DFT results

crystal  symmetry  case  method  remark  mean electron mass [electron masses]  experiment
SiO2  Cc  +3% shear strain between [010] and [001]  WC  -  1.53  SiO2 (amorphous): electron mass = 0.5 m_e (film, tunnelling effective mass, thermally grown thin oxide, Fowler-Nordheim tunnelling)
magnesium dicarbide  P4₂/mnm, No. 136  (100) biaxial strain, ε = +3%  PBEsol  -  0.44  -
Al1 As3 Ga2  Cmc2₁, No. 36  -  r2SCAN  -  0.09  -
TiS3  P21/m  +3% shear strain between [010] and [001]  SCAN+rVV10  -  0.87  -
Cd1 Se4 Te2 Zn5  P31m, No. 157  (0001) biaxial strain, ε = +0.8%  PBEsol  -  0.08  -
ordered GaTe₀.₂₅S₀.₇₅  Pm, No. 6  sheared by +1.12% between the [100] and [010] axes  rev-vdW-DF2  -  0.18  -
ordered AlP₀.₂As₀.₆Sb₀.₂  Imm2, No. 44  -  r2SCAN  doubtful  0.36  -
Mg1 Mo5 Te8  F-43m, No. 216  -  r2SCAN+SOC  doubtful: the gap is so narrow that the bands may be inverted  0.95  -
nickel hexathiohypodiphosphate  C2/m, No. 12  uniaxial strain ε = +1% along [100]  r2SCAN+rVV10  doubtful  1.77  -
C3 N6 Y2  C2/m, No. 12  uniaxial strain ε = +1% along [010]  PBEsol  -  0.78  -
KBaAs  F-43m  -  r2SCAN  -  0.25  -
Cd5SeTe4  I-4  -  r2SCAN+D3(BJ)  -  0.09  -
ordered Sc₀.₅In₀.₅N  P3m1, No. 156  uniaxial strain ε = -3.6% along [0001]  WC  -  0.18  -
Ba4 O12 Ru1 Sn2 Zr1  R-3m, No. 166  -  PBEsol  doubtful  4.44  -
Rb2HgSe2  C2/m  -  PBEsol  -  0.34  -
Cl12 Ni1 Ta2  P-1, No. 2  -  r2SCAN+rVV10  doubtful  3.94  -